Relaxed structures from a DFT study of the reaction Ga-N-H* + Ti(NMe2)4 → Ga-N-Ti(NMe2)3* + HNMe2 (next cycle's ligand exchange; following N-H* + GaMe3 → N-GaMe2* + CH4 and then N-GaMe2* + NH3 → N-GaMe(NH2)* + CH4 and then N-GaMe(NH2)* + NH3 → N-Ga(NH2)2* + CH4; the grafted Ga is bonded to one N and one NH2 of the surface) on β-Si3N4(0001) with 6.0 NH2 and 6.0 NH per nm²

They can include metastable forms, forms that only their symmetry keeps from distorting, and reference structures, such as a clean host or a free molecule. Many lattices were held, and may come from another functional. Learned potentials proposed many of the starting structures, and made any amorphous part.

A slab (8 C, 1 Ga, 72 H, 75 N, 45 Si and 1 Ti atoms), relaxed in r2SCAN+rVV10 with the first 60 atoms held:
202
Lattice="13.1581 0 0 -6.5791 11.3953 0 0 0 30" pbc="T T F"
H 10.907 0.976 6
H 6.859 1.361 6
H 1.971 1.461 6
H 4.328 4.775 6
H 0.28 5.159 6
H 8.55 5.26 6
H -2.251 8.573 6
H 6.859 8.958 6
H 1.971 9.058 6
H 4.546 1.866 6.36
H -0.657 2.727 6.36
H 9.268 3.005 6.359
H -2.033 5.664 6.36
H 5.922 6.525 6.36
H 2.69 6.803 6.359
H 4.546 9.463 6.36
H -0.657 10.323 6.36
H -3.89 10.602 6.359
N 8.772 0 7.197
Si 10.487 0.212 7.197
Si 7.731 1.378 7.197
Si 1.52 2.207 7.197
N -0.203 2.392 7.197
N 4.609 2.426 7.197
N 8.752 2.779 7.197
N 2.193 3.798 7.197
Si 3.908 4.011 7.197
Si 1.152 5.177 7.197
Si 8.099 6.006 7.197
N -1.97 6.225 7.197
N 6.376 6.19 7.197
N 2.173 6.577 7.197
N -4.386 7.597 7.197
Si -2.672 7.809 7.197
Si 7.731 8.975 7.197
Si 1.52 9.804 7.197
N -0.203 9.989 7.197
N 4.609 10.023 7.197
N -4.406 10.375 7.197
N 4.386 0 8.649
N 10.985 1.02 8.649
N 1.97 1.372 8.649
N 6.782 1.406 8.649
Si 5.059 1.591 8.649
Si -1.152 2.42 8.649
Si 9.251 3.586 8.649
N -2.193 3.798 8.649
N 4.406 4.818 8.649
N 0.203 5.205 8.649
N 8.549 5.171 8.649
Si -1.52 5.39 8.649
Si 5.427 6.218 8.649
Si 2.672 7.384 8.649
N 4.386 7.597 8.649
N -2.173 8.617 8.649
N 1.97 8.969 8.649
N 6.782 9.003 8.649
Si 5.059 9.188 8.649
Si -1.152 10.017 8.649
Si -3.908 11.183 8.649
Si 10.493 0.2 10.095
Si 7.742 1.392 10.1
Si 1.506 2.206 10.101
N -0.216 2.4 10.089
N 4.615 2.409 10.092
N 8.754 2.8 10.095
N 2.192 3.798 10.132
Si 3.913 3.995 10.1
Si 1.156 5.187 10.102
Si 8.086 6.01 10.103
N -1.963 6.215 10.093
N 6.359 6.192 10.097
N 2.184 6.587 10.093
N -4.388 7.601 10.135
Si -2.666 7.801 10.106
Si 7.731 8.988 10.107
Si 1.508 9.804 10.097
N -0.217 9.974 10.099
N 4.614 10.008 10.1
N -4.398 10.386 10.093
N 2.192 11.394 10.125
N 10.976 1.028 11.527
N 1.96 1.368 11.55
N 6.798 1.414 11.549
Si 5.082 1.564 11.54
Si -1.168 2.42 11.544
Si 2.676 7.395 11.547
N 1.965 8.97 11.549
Si -3.898 11.193 11.548
Si 9.239 3.612 11.559
N -2.198 3.809 11.646
N 4.411 4.793 11.561
N 0.212 5.23 11.556
N 8.525 5.188 11.561
Si -1.511 5.395 11.559
Si 5.414 6.204 11.554
N -2.17 8.592 11.569
N 6.789 9.02 11.567
Si 5.061 9.212 11.589
Si -1.146 9.983 11.571
N -2.177 11.373 11.642
N 4.39 7.599 11.663
N -0.151 2.43 12.916
N 4.557 2.411 12.917
N 8.733 2.75 12.941
N 6.413 6.204 12.943
N -2.035 6.255 12.941
N 2.199 6.502 12.937
N -4.385 10.328 12.936
Si 10.494 0.246 12.995
Si 7.717 1.381 13.019
Si 1.538 2.199 13.011
Si 3.9 3.975 13.003
Si 1.142 5.146 13.015
Si 8.111 6.008 13.035
Si -2.698 7.827 13.037
Si 7.725 8.984 13.02
Si 1.579 9.841 12.993
N -0.126 9.988 12.959
N 4.552 10.069 12.96
N 8.781 0.03 13.169
N 2.195 3.789 13.165
N 8.744 7.608 13.203
H 3.004 6.368 13.549
H 4.15 1.781 13.608
H 9.512 2.668 13.602
H -0.477 3.122 13.594
H -2.446 5.615 13.624
H -3.617 10.259 13.607
H -0.468 10.676 13.634
H 5.978 6.744 13.685
N 10.901 1.247 14.346
H 1.995 7.958 14.274
N 6.719 1.276 14.422
N 2.098 1.386 14.427
N 0.133 5.07 14.41
N 8.681 5.183 14.43
N -2.269 8.734 14.438
N 2.225 8.951 14.373
N 6.708 9.188 14.447
H 11.875 1.481 14.474
N 4.369 4.775 14.458
H -0.536 5.819 14.531
H 1.864 0.414 14.564
H 6.04 2.006 14.584
H 8.417 4.218 14.571
H 5.365 4.892 14.603
H -1.29 8.912 14.618
Ga 4.355 9.129 14.614
H 6.621 10.191 14.602
H 10.482 0.955 15.218
H 7.202 1.023 15.275
H 2.031 1.916 15.286
H 3.941 4.379 15.287
H 0.631 4.9 15.276
H 8.693 5.714 15.289
H 3.928 6.699 15.296
H -2.754 8.463 15.285
H 7.029 8.786 15.33
H 1.94 9.213 15.322
H 5.471 7.095 15.501
N 4.533 7.472 15.548
H 0.834 7.415 16.114
N 4.365 10.142 16.266
H 6.91 6.472 16.437
H 8.247 7.636 16.44
H 3.512 10.672 16.421
H 5.139 10.787 16.393
H 2.221 6.393 16.574
C 1.573 7.208 16.918
C 7.388 7.253 17.041
H 0.669 9.667 17.081
N 2.347 8.364 17.283
N 6.479 8.298 17.427
H -5.101 9.719 17.37
H 5.786 5.483 17.708
Ti 4.391 8.317 17.653
H 0.977 6.812 17.763
C 1.466 9.377 17.804
H 7.85 6.736 17.905
C 7.266 9.34 18.053
H 2.012 10.284 18.077
H 4.401 4.511 18.238
H 10.476 0.015 18.34
H 6.642 10.185 18.346
C 5.02 5.399 18.477
N 4.212 6.586 18.56
H 0.924 9.049 18.714
H 7.799 8.991 18.958
H 2.499 5.517 19.218
N 4.424 9.544 19.179
C 4.24 10.969 19.278
H 5.529 5.168 19.431
C 3.137 6.372 19.504
H 11.755 0.092 19.563
H 2.509 7.261 19.588
H 3.5 11.226 20.055
H 5.067 7.978 20.431
H 3.534 6.142 20.508
C 4.855 9.046 20.474
H 5.773 9.561 20.805
H 4.092 9.226 21.251

A slab (8 C, 1 Ga, 72 H, 75 N, 45 Si and 1 Ti atoms), relaxed in r2SCAN+rVV10 with the first 60 atoms held:
202
Lattice="13.1581 0 0 -6.5791 11.3953 0 0 0 30" pbc="T T F"
H 10.907 0.976 6
H 6.859 1.361 6
H 1.971 1.461 6
H 4.328 4.775 6
H 0.28 5.159 6
H 8.55 5.26 6
H -2.251 8.573 6
H 6.859 8.958 6
H 1.971 9.058 6
H 4.546 1.866 6.36
H -0.657 2.727 6.36
H 9.268 3.005 6.359
H -2.033 5.664 6.36
H 5.922 6.525 6.36
H 2.69 6.803 6.359
H 4.546 9.463 6.36
H -0.657 10.323 6.36
H -3.89 10.602 6.359
N 8.772 0 7.197
Si 10.487 0.212 7.197
Si 7.731 1.378 7.197
Si 1.52 2.207 7.197
N -0.203 2.392 7.197
N 4.609 2.426 7.197
N 8.752 2.779 7.197
N 2.193 3.798 7.197
Si 3.908 4.011 7.197
Si 1.152 5.177 7.197
Si 8.099 6.006 7.197
N -1.97 6.225 7.197
N 6.376 6.19 7.197
N 2.173 6.577 7.197
N -4.386 7.597 7.197
Si -2.672 7.809 7.197
Si 7.731 8.975 7.197
Si 1.52 9.804 7.197
N -0.203 9.989 7.197
N 4.609 10.023 7.197
N -4.406 10.375 7.197
N 4.386 0 8.649
N 10.985 1.02 8.649
N 1.97 1.372 8.649
N 6.782 1.406 8.649
Si 5.059 1.591 8.649
Si -1.152 2.42 8.649
Si 9.251 3.586 8.649
N -2.193 3.798 8.649
N 4.406 4.818 8.649
N 0.203 5.205 8.649
N 8.549 5.171 8.649
Si -1.52 5.39 8.649
Si 5.427 6.218 8.649
Si 2.672 7.384 8.649
N 4.386 7.597 8.649
N -2.173 8.617 8.649
N 1.97 8.969 8.649
N 6.782 9.003 8.649
Si 5.059 9.188 8.649
Si -1.152 10.017 8.649
Si -3.908 11.183 8.649
Si 10.496 0.195 10.099
Si 7.743 1.392 10.098
Si 1.506 2.209 10.1
N -0.217 2.398 10.092
N 4.618 2.413 10.092
N 8.758 2.797 10.095
N 2.195 3.799 10.13
Si 3.916 3.998 10.101
Si 1.159 5.187 10.1
Si 8.085 6.009 10.103
N -1.963 6.212 10.094
N 6.359 6.192 10.098
N 2.185 6.587 10.092
N -4.388 7.601 10.131
Si -2.666 7.798 10.103
Si 7.73 8.989 10.107
Si 1.508 9.806 10.092
N -0.216 9.983 10.093
N 4.617 10.002 10.113
N -4.401 10.387 10.091
N 2.194 11.394 10.121
N 10.986 1.01 11.539
N 1.956 1.373 11.549
N 6.8 1.42 11.549
Si 5.084 1.575 11.543
Si 2.675 7.396 11.546
N 1.955 8.969 11.544
Si -3.901 11.201 11.542
Si -1.166 2.41 11.551
Si 9.242 3.607 11.558
N -2.195 3.801 11.646
N 4.416 4.795 11.561
N 0.216 5.222 11.555
N 8.527 5.181 11.558
Si -1.505 5.386 11.556
Si 5.418 6.208 11.56
N -2.162 8.594 11.559
N 6.793 9.02 11.57
Si 5.065 9.206 11.616
Si -1.158 9.997 11.554
N -2.183 11.387 11.628
N 4.389 7.598 11.667
N -0.155 2.417 12.927
N 4.564 2.421 12.925
N 8.738 2.75 12.945
N -2.013 6.249 12.941
N 6.42 6.216 12.95
N 2.199 6.5 12.933
N -0.153 10.019 12.941
N -4.376 10.33 12.925
Si 10.501 0.229 13.008
Si 7.725 1.379 13.014
Si 1.536 2.197 13.015
Si 3.903 3.986 13.006
Si 1.145 5.143 13.014
Si 8.119 6.009 13.026
Si -2.677 7.821 13.023
Si 7.752 8.977 13.007
Si 1.543 9.848 12.974
N 4.573 10.047 13.015
N 8.782 0.021 13.147
N 2.198 3.785 13.169
N -4.384 7.597 13.176
H 4.148 1.787 13.61
H 9.513 2.667 13.609
H -0.495 3.087 13.619
H -2.431 5.613 13.621
H 3.001 6.374 13.553
H -3.618 10.28 13.608
H -0.48 10.723 13.607
H 6.04 6.838 13.662
H 1.906 7.949 14.217
N 10.867 1.219 14.381
N 6.729 1.266 14.42
N 2.1 1.374 14.425
N 4.365 4.825 14.446
N 0.147 5.076 14.419
N 8.685 5.193 14.433
N -2.243 8.731 14.426
N 2.108 8.944 14.356
H -0.521 5.823 14.548
N 6.823 9.011 14.476
H 1.816 0.414 14.561
H 11.844 1.403 14.566
H 6.059 2.002 14.593
H 8.413 4.234 14.595
H 5.357 5.003 14.554
H -1.265 8.957 14.55
Ga 4.148 9.189 14.691
H 6.491 9.933 14.744
H 10.407 0.87 15.214
H 7.374 8.642 15.244
H 7.213 0.992 15.265
H 2.026 1.906 15.282
H 3.99 4.4 15.287
H 0.648 4.886 15.278
H 8.726 5.736 15.285
H -2.655 8.407 15.291
H 1.794 9.185 15.318
H 3.815 6.7 15.41
N 4.227 7.572 15.732
H 5.197 7.337 15.922
H 0.164 7.728 16.1
N 4.34 10.059 16.335
H 0.031 10.147 16.54
H 4.606 11.019 16.51
H 7.162 7.001 16.681
H 1.456 6.795 16.885
C 0.808 7.669 16.999
H 6.163 9.162 17.054
H -4.683 8.113 17.156
N 1.601 8.866 17.161
C 0.763 10.025 17.363
H 1.366 10.935 17.408
C 7.52 7.655 17.485
Ti 3.528 8.794 17.644
H 5.304 6.125 17.753
H 0.137 7.485 17.856
N 6.507 8.621 17.85
H 9.878 0.364 18.017
H 3.987 5.028 18.232
H 7.751 7.015 18.343
H 0.179 9.965 18.299
C 4.528 5.957 18.499
N 3.641 7.083 18.581
H -5.22 9.996 18.655
C 6.966 9.528 18.888
C 10.103 0.059 19.042
H 6.219 10.31 19.026
H 1.972 5.952 19.243
N 3.651 10.019 19.151
H 11.029 0.576 19.354
H 5.03 5.757 19.462
C 2.578 6.829 19.531
H 1.909 7.691 19.61
H 9.298 0.441 19.691
H 7.073 8.988 19.835
H 2.973 6.625 20.541
C 3.928 9.658 20.524
H 4.155 8.596 20.607
H 4.793 10.22 20.918
H 3.077 9.891 21.186

A slab (8 C, 1 Ga, 72 H, 75 N, 45 Si and 1 Ti atoms), relaxed in r2SCAN+rVV10 with the first 60 atoms held:
202
Lattice="13.1581 0 0 -6.5791 11.3953 0 0 0 30" pbc="T T F"
H 10.907 0.976 6
H 6.859 1.361 6
H 1.971 1.461 6
H 4.328 4.775 6
H 0.28 5.159 6
H 8.55 5.26 6
H -2.251 8.573 6
H 6.859 8.958 6
H 1.971 9.058 6
H 4.546 1.866 6.36
H -0.657 2.727 6.36
H 9.268 3.005 6.359
H -2.033 5.664 6.36
H 5.922 6.525 6.36
H 2.69 6.803 6.359
H 4.546 9.463 6.36
H -0.657 10.323 6.36
H -3.89 10.602 6.359
N 8.772 0 7.197
Si 10.487 0.212 7.197
Si 7.731 1.378 7.197
Si 1.52 2.207 7.197
N -0.203 2.392 7.197
N 4.609 2.426 7.197
N 8.752 2.779 7.197
N 2.193 3.798 7.197
Si 3.908 4.011 7.197
Si 1.152 5.177 7.197
Si 8.099 6.006 7.197
N -1.97 6.225 7.197
N 6.376 6.19 7.197
N 2.173 6.577 7.197
N -4.386 7.597 7.197
Si -2.672 7.809 7.197
Si 7.731 8.975 7.197
Si 1.52 9.804 7.197
N -0.203 9.989 7.197
N 4.609 10.023 7.197
N -4.406 10.375 7.197
N 4.386 0 8.649
N 10.985 1.02 8.649
N 1.97 1.372 8.649
N 6.782 1.406 8.649
Si 5.059 1.591 8.649
Si -1.152 2.42 8.649
Si 9.251 3.586 8.649
N -2.193 3.798 8.649
N 4.406 4.818 8.649
N 0.203 5.205 8.649
N 8.549 5.171 8.649
Si -1.52 5.39 8.649
Si 5.427 6.218 8.649
Si 2.672 7.384 8.649
N 4.386 7.597 8.649
N -2.173 8.617 8.649
N 1.97 8.969 8.649
N 6.782 9.003 8.649
Si 5.059 9.188 8.649
Si -1.152 10.017 8.649
Si -3.908 11.183 8.649
N 8.771 -0.001 10.126
Si 10.492 0.201 10.095
Si 7.742 1.393 10.1
Si 1.506 2.205 10.102
N -0.216 2.4 10.09
N 4.614 2.408 10.092
N 8.754 2.8 10.096
N 2.191 3.797 10.132
Si 3.911 3.995 10.099
Si 1.155 5.188 10.103
Si 8.087 6.011 10.103
N -1.964 6.215 10.093
N 6.36 6.191 10.096
N 2.183 6.587 10.093
N -4.388 7.602 10.134
Si -2.667 7.801 10.106
Si 7.731 8.989 10.11
Si 1.508 9.804 10.096
N -0.216 9.974 10.099
N 4.614 10.009 10.096
N -4.398 10.386 10.093
N 10.973 1.031 11.527
N 6.796 1.415 11.549
Si 5.08 1.564 11.54
Si -1.169 2.421 11.545
Si 2.677 7.395 11.548
N 1.967 8.97 11.547
Si -3.896 11.191 11.55
N 1.96 1.367 11.551
Si 9.238 3.613 11.559
N -2.198 3.81 11.647
N 4.408 4.795 11.557
N 0.211 5.233 11.558
N 8.525 5.189 11.562
Si -1.513 5.397 11.561
Si 5.413 6.205 11.55
N -2.17 8.591 11.57
N 6.788 9.021 11.57
Si 5.061 9.212 11.582
Si -1.144 9.981 11.573
N -2.175 11.372 11.644
N 4.39 7.599 11.659
N -0.153 2.426 12.92
N 4.553 2.414 12.914
N 8.732 2.75 12.941
N 6.409 6.201 12.939
N -2.04 6.257 12.944
N 2.194 6.51 12.94
N 4.532 10.069 12.942
N -4.381 10.326 12.936
Si 10.487 0.247 12.992
Si 7.714 1.383 13.019
Si 1.537 2.199 13.012
Si 3.896 3.979 12.996
Si 1.141 5.153 13.017
Si 8.107 6.01 13.034
Si -2.705 7.828 13.037
Si 7.718 8.989 13.033
Si 1.589 9.835 12.993
N -0.119 9.981 12.961
N 8.776 0.032 13.173
N 2.191 3.792 13.165
N 8.737 7.61 13.204
H 4.14 1.785 13.603
H 9.506 2.675 13.606
H -0.48 3.118 13.598
H -2.449 5.617 13.627
H 2.99 6.393 13.567
H -3.612 10.254 13.606
H -0.458 10.673 13.635
H 5.968 6.726 13.688
N 10.898 1.235 14.351
N 6.712 1.282 14.422
N 2.103 1.389 14.426
N 0.135 5.08 14.415
N 8.665 5.186 14.436
H 1.977 7.984 14.365
N -2.274 8.739 14.435
N 2.244 8.969 14.395
N 6.705 9.25 14.447
H 11.871 1.472 14.484
N 4.371 4.771 14.459
H -0.535 5.827 14.541
H 6.678 10.264 14.548
H 1.894 0.411 14.563
H 6.029 2.011 14.57
H 8.392 4.224 14.577
H 5.371 4.87 14.594
H -1.297 8.928 14.608
Ga 4.462 9.136 14.606
H 10.467 0.949 15.219
H 7.202 1.058 15.279
H 2.048 1.912 15.289
H 3.963 4.33 15.276
H 0.628 4.891 15.279
H 8.649 5.724 15.292
H 4.118 6.661 15.26
H -2.765 8.489 15.284
H 1.931 9.332 15.294
H 6.895 8.875 15.423
H 5.638 7.135 15.498
N 4.679 7.465 15.527
H 2.38 6.454 16.261
H 0.935 7.471 16.327
N 4.462 10.136 16.271
H 5.191 10.841 16.314
H 8.445 7.542 16.382
H 3.592 10.604 16.509
H 7.101 6.484 16.906
C 1.809 7.122 16.914
H -4.761 9.861 16.96
C 7.637 7.413 17.139
N 6.74 8.544 17.152
H 0.971 9.565 17.277
H 3.671 5.366 17.369
N 2.607 8.212 17.409
H 6.892 10.619 17.509
Ti 4.634 8.322 17.635
C 7.488 9.703 17.58
H 1.389 6.499 17.729
H 5.235 4.619 17.771
C 1.724 9.187 18.006
C 4.437 5.295 18.142
H 8.156 7.25 18.1
H 2.28 10.045 18.391
H 5.179 11.37 18.419
N 4.955 6.591 18.487
H -5.322 9.634 18.628
H 1.132 8.774 18.843
H 3.984 4.789 19.013
N 4.57 9.505 19.185
H 6.72 5.772 19.336
C 4.77 10.924 19.327
H 10.403 0.053 19.561
C 5.907 6.478 19.571
H 6.355 7.449 19.795
H 5.464 11.156 20.152
H 3.77 7.918 20.317
C 4.016 8.976 20.42
H 5.42 6.106 20.489
H 3.093 9.512 20.698
H 4.719 9.093 21.261

A slab (8 C, 1 Ga, 72 H, 75 N, 45 Si and 1 Ti atoms), relaxed in r2SCAN+rVV10 with the first 60 atoms held:
202
Lattice="13.1581 0 0 -6.5791 11.3953 0 0 0 30" pbc="T T F"
H 10.907 0.976 6
H 6.859 1.361 6
H 1.971 1.461 6
H 4.328 4.775 6
H 0.28 5.159 6
H 8.55 5.26 6
H -2.251 8.573 6
H 6.859 8.958 6
H 1.971 9.058 6
H 4.546 1.866 6.36
H -0.657 2.727 6.36
H 9.268 3.005 6.359
H -2.033 5.664 6.36
H 5.922 6.525 6.36
H 2.69 6.803 6.359
H 4.546 9.463 6.36
H -0.657 10.323 6.36
H -3.89 10.602 6.359
N 8.772 0 7.197
Si 10.487 0.212 7.197
Si 7.731 1.378 7.197
Si 1.52 2.207 7.197
N -0.203 2.392 7.197
N 4.609 2.426 7.197
N 8.752 2.779 7.197
N 2.193 3.798 7.197
Si 3.908 4.011 7.197
Si 1.152 5.177 7.197
Si 8.099 6.006 7.197
N -1.97 6.225 7.197
N 6.376 6.19 7.197
N 2.173 6.577 7.197
N -4.386 7.597 7.197
Si -2.672 7.809 7.197
Si 7.731 8.975 7.197
Si 1.52 9.804 7.197
N -0.203 9.989 7.197
N 4.609 10.023 7.197
N -4.406 10.375 7.197
N 4.386 0 8.649
N 10.985 1.02 8.649
N 1.97 1.372 8.649
N 6.782 1.406 8.649
Si 5.059 1.591 8.649
Si -1.152 2.42 8.649
Si 9.251 3.586 8.649
N -2.193 3.798 8.649
N 4.406 4.818 8.649
N 0.203 5.205 8.649
N 8.549 5.171 8.649
Si -1.52 5.39 8.649
Si 5.427 6.218 8.649
Si 2.672 7.384 8.649
N 4.386 7.597 8.649
N -2.173 8.617 8.649
N 1.97 8.969 8.649
N 6.782 9.003 8.649
Si 5.059 9.188 8.649
Si -1.152 10.017 8.649
Si -3.908 11.183 8.649
Si 10.503 0.19 10.1
Si 7.746 1.391 10.094
Si 1.505 2.211 10.098
N -0.219 2.396 10.092
N 4.618 2.417 10.087
N 8.761 2.794 10.093
N 2.193 3.801 10.127
Si 3.913 4 10.099
Si 1.157 5.188 10.101
Si 8.085 6.013 10.1
N -1.965 6.211 10.093
N 6.356 6.194 10.101
N 2.182 6.591 10.097
N 8.766 7.603 10.125
Si -2.671 7.797 10.1
Si 7.724 8.992 10.119
Si 1.509 9.808 10.089
N -0.213 9.982 10.091
N 4.619 9.997 10.12
N -4.404 10.39 10.089
N 2.198 11.394 10.123
N 10.993 1.001 11.544
N 1.96 1.38 11.547
N 6.8 1.42 11.541
Si 5.084 1.572 11.53
N 1.956 8.975 11.547
Si -1.163 9.991 11.547
Si -3.896 11.207 11.533
Si -1.167 2.408 11.552
Si 9.24 3.611 11.553
N 10.962 3.799 11.648
N 4.405 4.801 11.561
N 0.215 5.223 11.556
N 8.533 5.183 11.55
Si -1.509 5.387 11.557
Si 5.419 6.209 11.567
Si 2.673 7.399 11.553
N -2.159 8.588 11.552
N 6.799 9.034 11.596
Si 5.073 9.205 11.629
N -2.177 11.387 11.61
N 4.385 7.598 11.677
N -0.151 2.428 12.926
N 4.555 2.412 12.909
N 8.73 2.754 12.94
N 6.42 6.199 12.949
N -2.007 6.25 12.944
N -0.161 10.009 12.939
N -4.354 10.348 12.916
Si 10.492 0.229 13.014
Si 7.715 1.386 13.008
Si 1.539 2.201 13.013
Si 3.898 3.977 12.995
Si 1.139 5.154 13.018
Si 8.117 6.017 13.015
N 2.165 6.534 12.951
Si -2.682 7.82 13.019
Si 1.53 9.859 12.958
N 4.535 10.032 13.032
N -4.384 7.597 13.139
Si 7.777 9.001 13.053
N 8.774 0.027 13.156
N 2.193 3.797 13.171
H 4.149 1.78 13.599
H 9.51 2.676 13.597
H -0.478 3.125 13.598
H -2.441 5.62 13.621
H 2.929 6.456 13.618
H -3.604 10.318 13.607
H -0.5 10.701 13.61
H 6.004 6.696 13.741
N 10.878 1.22 14.364
N 6.711 1.258 14.404
N 2.1 1.381 14.425
N 0.146 5.079 14.427
N 8.684 5.202 14.428
H 1.736 8.045 14.437
N -2.263 8.723 14.423
N 2.046 9.018 14.433
H 11.832 1.515 14.511
N 4.393 4.748 14.464
H 1.834 0.413 14.554
H 6.044 1.992 14.592
H 8.372 4.252 14.575
H 5.395 4.811 14.604
H -0.547 5.805 14.559
H -1.293 8.903 14.631
N 7.074 9.188 14.603
Ga 4.055 9.123 14.653
H 6.55 10.049 14.711
H 4.373 6.591 14.904
H 6.528 8.417 14.986
H 7.202 0.972 15.241
H 10.341 1.137 15.223
N 4.749 7.482 15.227
H 2.002 1.905 15.285
H 3.953 4.33 15.276
H 0.632 4.862 15.287
H 8.633 5.751 15.278
H -2.812 8.539 15.251
H 1.708 9.503 15.288
H 9.104 2.8 16.001
H 4.665 11.085 15.96
H 4.741 7.441 16.242
H -0.574 10.162 16.296
N 4.298 10.185 16.263
H 0.65 7.987 16.594
H 11.592 2.422 16.719
H 5.077 9.747 16.751
C 8.931 2.398 17.013
H 7.902 2.028 17.063
H 2.303 8.034 17.223
N 1.33 9.906 17.203
C -0.021 10.437 17.209
H 6.569 0.132 17.273
N 9.867 1.348 17.34
C 1.303 8.461 17.349
C 11.192 1.877 17.592
H 9.004 3.252 17.707
H 11.893 1.071 17.837
H 4.263 8.193 18.04
Ti 2.852 10.934 17.958
H -0.605 10.066 18.067
H 0.918 8.144 18.333
H 11.195 2.59 18.435
H 5.801 8.815 18.684
C 4.718 8.709 18.89
N 4.064 9.969 19.151
N 8.4 0.275 19.45
H 9.123 2.242 19.565
H 4.63 8.033 19.755
H 1.055 9.747 19.835
C 8.456 1.563 20.094
H 7.461 2.038 20.158
C 1.088 10.742 20.285
C 4.526 10.51 20.411
H 5.618 10.677 20.402
H 0.05 11.073 20.455
H 10.625 0.07 20.626
H 8.821 1.478 21.134
H 4.32 9.823 21.249
H 1.557 10.64 21.279
